Calculated properties

Q: What does B3LYP-D4/C-PCM give for the first transition state in the aqueous cleavage of the B-O bond of B(OH)2-OSi(OH)3 (a cluster model of borosilicate glass) by OH⁻ (4 further explicit waters, etchant at 1 mol/L, associative path; at this point: B-O forms and H transfer)?
A: The B-O distance (bond to the leaving group) is 1.403 Å, the magnitude of the imaginary frequency is 230 cm-1, the B-O distance (forming bond) is 1.913 Å and the angle between the forming bond and the bond to the leaving group is 101 degrees.

Q: What does B3LYP-D4/C-PCM give for the second transition state in the aqueous cleavage of the B-O bond of B(OH)2-OSi(OH)3 (a cluster model of borosilicate glass) by acid hydrolysis with H3O⁺ (4 further explicit waters, etchant at 1 mol/L, associative path; at this point: H transfer)?
A: The B-O distance (bond to the leaving group) is 1.546 Å and the magnitude of the imaginary frequency is 323 cm-1.

Q: What does B3LYP-D4/C-PCM give for the third intermediate in the aqueous cleavage of the B-O bond of B(OH)2-OSi(OH)3 (a cluster model of borosilicate glass) by water (6 further explicit waters, in pure water, associative path; at this point: adduct)?
A: The B-O distance (bond to the leaving group) is 1.675 Å.

Task: estimate the B3LYP-D4/C-PCM result for the intermediate in the aqueous cleavage of the B-O bond of BF2-OSi(OH)3 (a cluster model of borosilicate glass) by H2PO4⁻ (3 further explicit waters, etchant at 1 mol/L, associative path; at this point: adduct).
Answer: B-O distance (bond to the leaving group) 1.436 Å